Computed values

monoclinic ZrO2, vanadium dopant on a Zr site, charge state -1, total spin 1, approximate point group C1 by HSE → net spin magnetization summed over all O sites 0.09 electrons, net spin magnetization summed over all V sites 1.89 electrons, net spin magnetization summed over all Zr sites 0.02 electrons
wurtzite ZnO in P6_3mc, #186, S(O)-S(O) pair, Q = +1, S = 1/2, point group ~Cs by PBEsol on HSE06 geometries (remark: this charge is never the stable one) → net spin magnetization summed over all O sites 0.34 electrons, net spin magnetization summed over all S sites 0.48 electrons, net spin magnetization summed over all Zn sites 0.18 electrons
rutile SnO2 in P4_2/mnm, #136, S(O) defect, q = +1, S = 1/2, approximately C_2v symmetry by HSE (remark: this charge is never the stable one) → net spin magnetization summed over all O sites 0.24 electrons, net spin magnetization summed over all S sites 0.78 electrons, net spin magnetization summed over all Sn sites -0.02 electrons